{"compound": "P42/nmc-phase Hf0.25Zr0.75O2 whose cation sites are 3.12% Ba and whose O sites are 1.56% vacant, the vacancies compensating the dopant", "system": "stress-free, one quasi-random Zr24Hf7BaO63 cell", "method": "r2SCAN", "remark": "not checked against measurements; the tetragonal cell is distorted, and is tetragonal only on average", "average ion-clamped dielectric constant ε∞": 4.95}
{"compound": "polar Pca2₁ phase of Hf0.25Zr0.75O2 with 12.5 cat.% Ga and compensating vacancies on 3.12% of O sites", "system": "stress-free, one quasi-random Zr21Hf7Ga4O62 cell", "method": "LDA", "remark": "not checked against measurements; the polar phase is strongly distorted", "average ion-clamped dielectric constant ε∞": 5.23}
{"compound": "(Mg, Ta) co-doped monoclinic ZrO2 (P21/c) with 6.25% Mg and 12.5% Ta on the cation sites", "system": "stress-free, one quasi-random Zr26Ta4Mg2O64 cell", "method": "LDA", "remark": "not checked against measurements", "average ion-clamped dielectric constant ε∞": 5.30}
{"compound": "(La, V) co-doped monoclinic HfO2 (P21/c) with 9.38% La and 9.38% V on the cation sites", "system": "stress-free, one quasi-random Hf26La3V3O64 cell", "method": "r2SCAN+rVV10", "remark": "not checked against measurements", "average ion-clamped dielectric constant ε∞": 4.92}
{"compound": "La,Y-codoped m-Hf0.5Zr0.5O2 (P21/c), 6.25% La and 6.25% Y per cation site, compensating V_O on 3.12% of O sites", "system": "stress-free, one quasi-random Hf14Zr14La2Y2O62 cell", "method": "PBEsol", "remark": "not checked against measurements", "average ion-clamped dielectric constant ε∞": 5.03}
{"compound": "Ga,V-codoped polar orthorhombic ZrO2 (Pca2₁) with 9.38% Ga and 9.38% V on the cation sites", "system": "stress-free, one quasi-random Zr26Ga3V3O64 cell", "method": "r2SCAN", "remark": "not checked against measurements; the polar phase is strongly distorted", "average ion-clamped dielectric constant ε∞": 5.19}
{"compound": "tetragonal (P42/nmc) HfO2 with Li on 6.25% of the cation sites and compensating vacancies on 4.69% of the O sites", "system": "stress-free, one quasi-random Hf30Li2O61 cell", "method": "LDA", "remark": "not checked against measurements; the tetragonal cell is distorted, and is tetragonal only on average", "average ion-clamped dielectric constant ε∞": 4.97}
{"compound": "polar o-Hf0.5Zr0.5O2 co-doped with cation-site Ga (3.12%) and anion-site F (1.56%)", "system": "stress-free, one quasi-random Zr16Hf15GaO63F cell", "method": "PBEsol", "remark": "not checked against measurements", "average ion-clamped dielectric constant ε∞": 5.28}
{"compound": "t-HfO2 (space group P42/nmc) with 1.56% of the anion sites occupied by S", "system": "stress-free, Hf32O63S cell", "method": "r2SCAN", "remark": "not checked against measurements; the tetragonal cell is distorted, and is tetragonal only on average; the cell is held, and may deform if free", "average ion-clamped dielectric constant ε∞": 4.60}
{"compound": "t-phase ZrO2 (space group P42/nmc) with 6.25 cation% Sn", "system": "clamped to the polar phase's (111) plane at 0% biaxial strain, in its own lowest orientation, one quasi-random Zr30Sn2O64 cell", "method": "r2SCAN", "remark": "not checked against measurements", "average ion-clamped dielectric constant ε∞": 5.03}
{"compound": "P21/c HfO2 with S substituting for 3.12% of the anions", "system": "stress-free, Hf32O62S2 cell", "method": "r2SCAN", "remark": "not checked against measurements", "average ion-clamped dielectric constant ε∞": 4.77}
{"compound": "tetragonal (P42/nmc) Hf0.5Zr0.5O2 with Ta on 12.5% of the cation sites and N on 6.25% of the anion sites", "system": "stress-free, one quasi-random Hf14Zr14Ta4O60N4 cell", "method": "LDA", "remark": "not checked against measurements; the tetragonal cell is distorted, and is tetragonal only on average", "average ion-clamped dielectric constant ε∞": 5.72}
{"compound": "Ca,W-codoped polar orthorhombic Hf0.5Zr0.5O2 (Pca2₁) with 3.12% Ca and 3.12% W on the cation sites", "system": "stress-free, one quasi-random Hf15Zr15CaWO64 cell", "method": "PBEsol", "remark": "not checked against measurements", "average ion-clamped dielectric constant ε∞": 5.37}
{"compound": "polar orthorhombic (Pca21) HfO2 with Tb on 18.8% of the cation sites and compensating vacancies on 4.69% of the O sites", "system": "stress-free, one quasi-random Hf26Tb6O61 cell", "method": "r2SCAN", "remark": "not checked against measurements; the polar phase is strongly distorted", "average ion-clamped dielectric constant ε∞": 4.55}
{"compound": "Ge-doped polar orthorhombic Hf0.75Zr0.25O2 (Pca2₁) with Ge on 6.25% of cation sites", "system": "stress-free, one quasi-random Hf23Zr7Ge2O64 cell", "method": "r2SCAN+rVV10", "remark": "not checked against measurements", "average ion-clamped dielectric constant ε∞": 4.76}
{"compound": "Sr,Mo-codoped polar orthorhombic HfO2 (Pca2₁) with 3.12% Sr and 3.12% Mo on the cation sites", "system": "stress-free, one quasi-random Hf30SrMoO64 cell", "method": "r2SCAN", "remark": "not checked against measurements", "average ion-clamped dielectric constant ε∞": 4.81}
{"compound": "polar orthorhombic (Pca21) Hf0.75Zr0.25O2 with Ti on 6.25% of the cation sites", "system": "stress-free, one quasi-random Hf23Zr7Ti2O64 cell", "method": "r2SCAN+rVV10", "remark": "not checked against measurements", "average ion-clamped dielectric constant ε∞": 4.94}
{"compound": "tetragonal P42/nmc ZrO2 with Y and Mo substituting 6.25% and 3.12% of the cations, respectively", "system": "stress-free, one quasi-random Zr29Y2MoO64 cell", "method": "LDA", "remark": "not checked against measurements", "average ion-clamped dielectric constant ε∞": 5.60}
{"compound": "Gd,Si-codoped m-Hf0.5Zr0.5O2 (P21/c), 12.5% Gd and 6.25% Si per cation site, compensating V_O on 3.12% of O sites", "system": "stress-free, one quasi-random Hf13Zr13Gd4Si2O62 cell", "method": "LDA", "remark": "not checked against measurements", "average ion-clamped dielectric constant ε∞": 4.88}
{"compound": "(Sc, Mo) co-doped monoclinic HfO2 (P21/c) with 6.25% Sc and 3.12% Mo on the cation sites", "system": "stress-free, one quasi-random Hf29Sc2MoO64 cell", "method": "PBEsol", "remark": "not checked against measurements", "average ion-clamped dielectric constant ε∞": 5.12}
{"compound": "tetragonal-phase HfO2 (P42/nmc) with substitutional carbon on 1.56% of the anion sublattice and 1.56% of oxygen sites left empty as compensating vacancies", "system": "stress-free, Hf32CO62 cell", "method": "HSE06", "remark": "not checked against measurements; the tetragonal cell is distorted, and is tetragonal only on average; the cell is held, and may deform if free", "average ion-clamped dielectric constant ε∞": 4.53}
{"compound": "monoclinic (P21/c) Hf0.5Zr0.5O2 with La on 3.12% of the cation sites and H on 1.56% of the anion sites", "system": "stress-free, one quasi-random Zr16Hf15LaO63H cell", "method": "PBEsol", "remark": "not checked against measurements", "average ion-clamped dielectric constant ε∞": 5.14}
{"compound": "P42/nmc-phase Hf0.5Zr0.5O2 whose cation sites are 12.5% Ho and whose O sites are 3.12% vacant, the vacancies compensating the dopant", "system": "stress-free, one quasi-random Hf14Zr14Ho4O62 cell", "method": "HSE06", "remark": "not checked against measurements; the tetragonal cell is distorted, and is tetragonal only on average", "average ion-clamped dielectric constant ε∞": 4.47}
{"compound": "(La, W) co-doped monoclinic ZrO2 (P21/c) with 12.5% La and 6.25% W on the cation sites", "system": "stress-free, one quasi-random Zr26La4W2O64 cell", "method": "r2SCAN+rVV10", "remark": "not checked against measurements; the monoclinic phase is strongly distorted", "average ion-clamped dielectric constant ε∞": 4.89}